[r²SCAN] amorphous indium gallium zinc oxide with an atomic ratio of In:Ga:Zn = 4:1:1, O atom (bonded to 2 In, 1 Ga and 1 Zn; 2.55 Å from the defect) at an O vacancy (charge +2; the missing O was bonded to 4 In; nearest metals In at 2.0 Å, In at 2.6 Å, In at 2.6 Å, In at 2.7 Å and In at 3.6 Å) (remark: not checked against measurements; a learned potential made the glass; includes a lasting rearrangement of the glass; without the cell's charged background, about 0.2 eV higher per unit of positive charge; with the core hole its sign may differ): O 1s binding energy shift without final-state effects, relative to the O average in the defect-free film = 0.80 eV, initial-state contribution to the O 1s binding energy shift, referenced to the same atom with no defect present = 0.00 eV
[r²SCAN] amorphous In-Zn-O with In:Zn = 5:1, O atom (bonded to 4 In; 3.96 Å from the defect) at interstitial H (charge -1; as a hydroxyl; nearest metals Zn at 2.4 Å, In at 2.6 Å, In at 2.9 Å, In at 3.0 Å and In at 3.0 Å) (remark: not checked against measurements; a learned potential made the glass; the structure isn't a minimum in HSE06; it may ionize in a larger cell; metals trap two of the electrons, and in HSE06 such forms are almost never as stable as charge +1; includes a lasting rearrangement of the glass; without the cell's charged background, about 0.2 eV higher per unit of positive charge; with the core hole its sign may differ): O 1s binding energy shift without final-state effects, relative to the O average in the defect-free film = -0.04 eV, initial-state contribution to the O 1s binding energy shift, referenced to the same atom with no defect present = 0.08 eV
[r²SCAN] amorphous In-Zn-O with In:Zn = 1:2, O atom (neighbours Zn at 1.94 Å (which has 4 O), Zn at 1.98 Å (4 O), Zn at 2.00 Å (4 O), In at 2.16 Å (6 O)), quenched sample no. 3, free of defects (remark: not checked against measurements; a learned potential made the glass): O 1s binding energy shift without final-state effects, relative to the O average in the defect-free film = 0.40 eV
[r²SCAN] amorphous In-Zn-O with In:Zn = 1:3, O atom (bonded to 2 In and 2 Zn; 3.50 Å from the defect) at an O vacancy (charge 0; the missing O was bonded to 3 In and 1 Zn; nearest metals In at 1.8 Å, In at 2.0 Å, Zn at 2.5 Å, In at 2.7 Å and In at 3.5 Å) (remark: not checked against measurements; a learned potential made the glass; it may ionize in a larger cell; with the core hole its sign may differ): O 1s binding energy shift without final-state effects, relative to the O average in the defect-free film = -0.31 eV, initial-state contribution to the O 1s binding energy shift, referenced to the same atom with no defect present = -0.16 eV
[r²SCAN] amorphous In-Ga oxide (In:Ga = 1:5), O atom (bonded to 1 In and 2 Ga; to 1 In and 1 Ga without the defect; 3.47 Å from the defect) at interstitial H (charge -1; as H on metal; nearest metals Ga at 1.7 Å, Ga at 1.8 Å, Ga at 2.7 Å, Ga at 3.2 Å and Ga at 3.2 Å) (remark: not checked against measurements; a learned potential made the glass; usually not the lowest form at this charge; without the cell's charged background, about 0.2 eV higher per unit of positive charge; with the core hole its sign may differ): O 1s binding energy shift without final-state effects, relative to the O average in the defect-free film = -0.44 eV, initial-state contribution to the O 1s binding energy shift, referenced to the same atom with no defect present = 0.00 eV
[r²SCAN] amorphous indium gallium zinc oxide with an atomic ratio of In:Ga:Zn = 2:1:2, O atom (bonded to 2 In and 1 Zn; 2.61 Å from the defect) at interstitial H (charge -1; as H on metal; nearest metals Zn at 1.6 Å, In at 2.1 Å, In at 2.6 Å, In at 3.0 Å and In at 3.4 Å) (remark: not checked against measurements; a learned potential made the glass; usually not the lowest form at this charge; without the cell's charged background, about 0.2 eV higher per unit of positive charge; with the core hole its sign may differ): O 1s binding energy shift without final-state effects, relative to the O average in the defect-free film = -0.57 eV, initial-state contribution to the O 1s binding energy shift, referenced to the same atom with no defect present = -0.22 eV
[r²SCAN] a-InGaZnO₄ cooled at a rate of 3 × 10¹² K/s, O atom (bonded to 3 In and 1 Zn; 3.89 Å from the defect) at an O vacancy with one H 2.2 Å away (charge -1; as H on metal; the missing O was bonded to 2 Ga and 1 Zn; the metals nearest to the vacant site are Ga at 1.6 Å, Ga at 1.6 Å, Zn at 2.1 Å, Ga at 3.2 Å and Zn at 3.4 Å) (remark: not checked against measurements; a learned potential made the glass; metals trap two of the electrons, and in HSE06 such forms are almost never as stable as charge +1; without the cell's charged background, about 0.2 eV higher per unit of positive charge; with the core hole its sign may differ): O 1s binding energy shift without final-state effects, relative to the O average in the defect-free film = 0.29 eV, initial-state contribution to the O 1s binding energy shift, referenced to the same atom with no defect present = -0.15 eV
[r²SCAN] amorphous Ga-Zn-O with Ga:Zn = 5:1, O atom (bonded to 3 Ga; 2.83 Å from the defect) at an O vacancy holding one H (charge +1; as H on metal; the missing O was bonded to 3 Ga; nearest metals Ga at 1.9 Å, Ga at 2.0 Å, Ga at 2.1 Å, Ga at 3.0 Å and Ga at 3.5 Å) (remark: not checked against measurements; a learned potential made the glass; without the cell's charged background, about 0.2 eV higher per unit of positive charge; with the core hole its sign may differ): O 1s binding energy shift without final-state effects, relative to the O average in the defect-free film = 0.33 eV, initial-state contribution to the O 1s binding energy shift, referenced to the same atom with no defect present = 0.34 eV
[r²SCAN] amorphous In-Zn-O with In:Zn = 1:1, O atom (bonded to 1 In and 3 Zn; 3.82 Å from the defect) at an O vacancy holding one H (charge -1; as H on metal; the missing O was bonded to 1 In and 3 Zn; nearest metals Zn at 2.2 Å, Zn at 2.2 Å, Zn at 2.2 Å, In at 2.3 Å and Zn at 2.7 Å) (remark: not checked against measurements; a learned potential made the glass; it may ionize in a larger cell; metals trap two of the electrons, and in HSE06 such forms are almost never as stable as charge +1; without the cell's charged background, about 0.2 eV higher per unit of positive charge; with the core hole its sign may differ): O 1s binding energy shift without final-state effects, relative to the O average in the defect-free film = 0.35 eV, initial-state contribution to the O 1s binding energy shift, referenced to the same atom with no defect present = -0.15 eV
[r²SCAN] amorphous In-Ga-O with In:Ga = 1:2, O atom (of a hydroxyl; neighbours Ga at 1.97 Å (which has 4 O), In at 2.21 Å (6 O), In at 2.42 Å (6 O); H at 0.995 Å; 1.0 Å from the defect) at interstitial H (charge +1; as a hydroxyl; nearest metals Ga at 2.3 Å, In at 2.6 Å, In at 2.6 Å, Ga at 2.7 Å and Ga at 2.7 Å) (remark: not checked against measurements; a learned potential made the glass; without the cell's charged background, about 0.2 eV higher per unit of positive charge; with the core hole its sign may differ): O 1s binding energy shift without final-state effects, relative to the O average in the defect-free film = 0.94 eV, initial-state contribution to the O 1s binding energy shift, referenced to the same atom with no defect present = 1.24 eV
[r²SCAN] amorphous Ga-Zn oxide (Ga:Zn = 1:5), O atom (bonded to 1 Ga and 3 Zn; 2.90 Å from the defect) at an O vacancy (charge +2; the missing O was bonded to 2 Ga and 1 Zn; nearest metals Ga at 1.9 Å, Zn at 2.2 Å, Zn at 3.3 Å, Zn at 3.5 Å and Zn at 3.5 Å) (remark: not checked against measurements; a learned potential made the glass; includes a lasting rearrangement of the glass; without the cell's charged background, about 0.2 eV higher per unit of positive charge; with the core hole its sign may differ): O 1s binding energy shift without final-state effects, relative to the O average in the defect-free film = 0.67 eV, initial-state contribution to the O 1s binding energy shift, referenced to the same atom with no defect present = 0.42 eV
[r²SCAN] amorphous In-Zn-O with In:Zn = 2:1, O atom (bonded to 2 In and 1 Zn; to 3 In and 1 Zn without the defect; 1.63 Å from the defect) at an O vacancy (charge 0; the missing O was bonded to 3 In and 1 Zn; nearest metals In at 2.0 Å, In at 2.1 Å, In at 2.5 Å, Zn at 2.8 Å and In at 3.0 Å) (remark: not checked against measurements; a learned potential made the glass; it may ionize in a larger cell; with the core hole its sign may differ): O 1s binding energy shift without final-state effects, relative to the O average in the defect-free film = 0.14 eV, initial-state contribution to the O 1s binding energy shift, referenced to the same atom with no defect present = 0.16 eV
[r²SCAN] amorphous indium gallium zinc oxide with an atomic ratio of In:Ga:Zn = 3:1:1, O atom (bonded to 3 In; 3.25 Å from the defect) at interstitial H (charge -1; as a hydroxyl; nearest metals Ga at 2.5 Å, In at 2.7 Å, Ga at 2.7 Å, In at 2.9 Å and Ga at 3.1 Å) (remark: not checked against measurements; a learned potential made the glass; it may ionize in a larger cell; metals trap two of the electrons, and in HSE06 such forms are almost never as stable as charge +1; includes a lasting rearrangement of the glass; without the cell's charged background, about 0.2 eV higher per unit of positive charge; with the core hole its sign may differ): O 1s binding energy shift without final-state effects, relative to the O average in the defect-free film = -0.01 eV, initial-state contribution to the O 1s binding energy shift, referenced to the same atom with no defect present = -0.06 eV
[r²SCAN] amorphous indium gallium zinc oxide with an atomic ratio of In:Ga:Zn = 1:3:6, O atom (bonded to 2 Ga and 1 Zn; 2.90 Å from the defect) at an O vacancy holding one H (charge +1; as H on metal; the missing O was bonded to 2 Ga and 1 Zn; nearest metals Ga at 1.8 Å, Ga at 1.8 Å, Zn at 2.6 Å, Zn at 3.2 Å and Ga at 3.4 Å) (remark: not checked against measurements; a learned potential made the glass; without the cell's charged background, about 0.2 eV higher per unit of positive charge; with the core hole its sign may differ): O 1s binding energy shift without final-state effects, relative to the O average in the defect-free film = 0.01 eV, initial-state contribution to the O 1s binding energy shift, referenced to the same atom with no defect present = 0.08 eV
[r²SCAN] amorphous In-Ga-O with In:Ga = 2:1, O atom (bonded to 1 In and 2 Ga; 3.96 Å from the defect) at interstitial H (charge +1; as a hydroxyl; nearest metals Ga at 2.4 Å, In at 2.6 Å, Ga at 2.7 Å, In at 2.7 Å and Ga at 2.8 Å) (remark: not checked against measurements; a learned potential made the glass; without the cell's charged background, about 0.2 eV higher per unit of positive charge; with the core hole its sign may differ): O 1s binding energy shift without final-state effects, relative to the O average in the defect-free film = -0.08 eV, initial-state contribution to the O 1s binding energy shift, referenced to the same atom with no defect present = 0.01 eV
[r²SCAN] amorphous indium gallium zinc oxide with an atomic ratio of In:Ga:Zn = 3:1:2, O atom (bonded to 3 In; 2.61 Å from the defect) at an O vacancy with one H 2.3 Å away (charge -1; as H on metal; the missing O was bonded to 3 In and 1 Ga; the metals nearest to the vacant site are Ga at 1.8 Å, In at 2.1 Å, In at 2.3 Å, In at 2.7 Å and Zn at 3.0 Å) (remark: not checked against measurements; a learned potential made the glass; the structure isn't a minimum in HSE06; it may ionize in a larger cell; metals trap two of the electrons, and in HSE06 such forms are almost never as stable as charge +1; without the cell's charged background, about 0.2 eV higher per unit of positive charge; with the core hole its sign may differ): O 1s binding energy shift without final-state effects, relative to the O average in the defect-free film = -0.01 eV, initial-state contribution to the O 1s binding energy shift, referenced to the same atom with no defect present = 0.34 eV
[r²SCAN] amorphous indium gallium zinc oxide with an atomic ratio of In:Ga:Zn = 1:1:4, O atom (bonded to 1 Ga and 2 Zn; 3.72 Å from the defect) at interstitial H (charge -1; as a hydroxyl; nearest metals Ga at 2.5 Å, Zn at 2.6 Å, Zn at 2.6 Å, Zn at 2.9 Å and Ga at 2.9 Å) (remark: not checked against measurements; a learned potential made the glass; it may ionize in a larger cell; metals trap two of the electrons, and in HSE06 such forms are almost never as stable as charge +1; without the cell's charged background, about 0.2 eV higher per unit of positive charge; with the core hole its sign may differ): O 1s binding energy shift without final-state effects, relative to the O average in the defect-free film = -0.32 eV, initial-state contribution to the O 1s binding energy shift, referenced to the same atom with no defect present = -0.01 eV
[r²SCAN] amorphous indium gallium zinc oxide with an atomic ratio of In:Ga:Zn = 5:1:3, O atom (of a hydroxyl; neighbours In at 2.21 Å (which has 6 O), In at 2.24 Å (5 O), In at 2.37 Å (6 O); H at 0.992 Å; 0.99 Å from the defect) at interstitial H (charge +1; as a hydroxyl; nearest metals Ga at 2.5 Å, In at 2.6 Å, In at 2.6 Å, In at 2.9 Å and In at 3.1 Å) (remark: not checked against measurements; a learned potential made the glass; without the cell's charged background, about 0.2 eV higher per unit of positive charge; with the core hole its sign may differ): O 1s binding energy shift without final-state effects, relative to the O average in the defect-free film = 0.87 eV, initial-state contribution to the O 1s binding energy shift, referenced to the same atom with no defect present = 1.35 eV
[r²SCAN] am-Ga₂O₃, O atom (bonded to 3 Ga; 2.73 Å from the defect) at an O vacancy (charge 0; the missing O was bonded to 3 Ga; nearest metals Ga at 1.4 Å, Ga at 1.5 Å, Ga at 2.3 Å, Ga at 3.3 Å and Ga at 3.3 Å) (remark: not checked against measurements; a learned potential made the glass; with the core hole its sign may differ): O 1s binding energy shift without final-state effects, relative to the O average in the defect-free film = 0.53 eV, initial-state contribution to the O 1s binding energy shift, referenced to the same atom with no defect present = 0.14 eV
[r²SCAN] amorphous indium gallium zinc oxide with an atomic ratio of In:Ga:Zn = 5:1:6, O atom (bonded to 1 In, 1 Ga and 2 Zn; 3.53 Å from the defect) at an O vacancy holding two H (charge 0; as two H on metals; the missing O was bonded to 4 Zn; nearest metals Zn at 1.9 Å, Zn at 1.9 Å, Zn at 1.9 Å, Zn at 2.2 Å and Ga at 3.5 Å) (remark: not checked against measurements; a learned potential made the glass; with the core hole its sign may differ): O 1s binding energy shift without final-state effects, relative to the O average in the defect-free film = 0.55 eV, initial-state contribution to the O 1s binding energy shift, referenced to the same atom with no defect present = 0.05 eV
[r²SCAN] amorphous Ga-Zn-O with Ga:Zn = 2:1, O atom (bonded to 2 Ga and 1 Zn; 2.70 Å from the defect) at interstitial H (charge -1; as a hydroxyl; nearest metals Ga at 2.4 Å, Zn at 2.6 Å, Zn at 2.7 Å, Zn at 3.1 Å and Ga at 3.2 Å) (remark: not checked against measurements; a learned potential made the glass; metals trap two of the electrons; without the cell's charged background, about 0.2 eV higher per unit of positive charge; with the core hole its sign may differ): O 1s binding energy shift without final-state effects, relative to the O average in the defect-free film = 0.36 eV, initial-state contribution to the O 1s binding energy shift, referenced to the same atom with no defect present = 0.09 eV
[r²SCAN] amorphous Ga-Zn-O with Ga:Zn = 1:1, O atom (bonded to 2 Ga and 1 Zn; 3.48 Å from the defect) at interstitial H (charge -1; as a hydroxyl; nearest metals Ga at 2.3 Å, Zn at 2.4 Å, Zn at 2.6 Å, Zn at 2.7 Å and Zn at 2.9 Å) (remark: not checked against measurements; a learned potential made the glass; metals trap two of the electrons; without the cell's charged background, about 0.2 eV higher per unit of positive charge; with the core hole its sign may differ): O 1s binding energy shift without final-state effects, relative to the O average in the defect-free film = 0.15 eV, initial-state contribution to the O 1s binding energy shift, referenced to the same atom with no defect present = 0.17 eV
[r²SCAN] amorphous Ga-Zn oxide (Ga:Zn = 1:2), O atom (bonded to 1 Ga and 3 Zn; 3.14 Å from the defect) at an O vacancy holding two H (charge +2; as one H on metal and a hydroxyl; the missing O was bonded to 1 Ga and 3 Zn; nearest metals Zn at 1.7 Å, Zn at 2.0 Å, Zn at 2.9 Å, Ga at 3.0 Å and Zn at 3.1 Å) (remark: not checked against measurements; a learned potential made the glass; includes a lasting rearrangement of the glass; without the cell's charged background, about 0.2 eV higher per unit of positive charge; with the core hole its sign may differ): O 1s binding energy shift without final-state effects, relative to the O average in the defect-free film = 0.11 eV, initial-state contribution to the O 1s binding energy shift, referenced to the same atom with no defect present = 0.07 eV
[r²SCAN] amorphous In-Ga-O with In:Ga = 3:1, O atom (bonded to 2 In and 2 Ga; 2.90 Å from the defect) at an O vacancy (charge +2; the missing O was bonded to 4 In; nearest metals In at 2.5 Å, In at 2.6 Å, In at 2.7 Å, In at 2.8 Å and Ga at 2.9 Å) (remark: not checked against measurements; a learned potential made the glass; without the cell's charged background, about 0.2 eV higher per unit of positive charge; with the core hole its sign may differ): O 1s binding energy shift without final-state effects, relative to the O average in the defect-free film = 0.23 eV, initial-state contribution to the O 1s binding energy shift, referenced to the same atom with no defect present = 0.22 eV